Calculations on HgRbCsGeSe4 (I-4, no. 82) with PBEsol (remark: doubtful: the cell and its end members may not have kept one structure) yield a ΔH_mix relative to Rb2HgGeSe4 (I-4) and Cs2HgGeSe4 (I-4) of 9.497 meV atom⁻¹.